1. P-421c Pd4S(100) on Pm-3m PrB6(111): r²SCAN+rVV10 work of separation per unit area 3.26 J/m^2, shortest distance across the interface 2.15 Å, contact potential difference (CPD) 0.93 eV
2. β-MoTe2(001) with a cubic NbN(100) overlayer: r²SCAN+rVV10 work of separation per unit area 1.11 J/m^2, shortest distance across the interface 2.84 Å, contact potential difference (CPD) -1.58 eV
3. In0.375Ga0.625P/Al0.9375Ga0.0625As0.5P0.5 on GaAs(001): HSE06+SOC conduction band offset Ec(Al0.9375Ga0.0625As0.5P0.5) − Ec(In0.375Ga0.625P) -0.287 eV, valence band offset Ev(In0.375Ga0.625P) − Ev(Al0.9375Ga0.0625As0.5P0.5) 0.254 eV, theoretical band gap Eg of In0.375Ga0.625P 1.951 eV, theoretical band gap Eg of Al0.9375Ga0.0625As0.5P0.5 1.918 eV
4. diamond(111)/Ta5B6 interface: r²SCAN with HSE06 band edges (remark: this method failed its lab check) n-type SBH 4.10 eV, p-type SBH 1.19 eV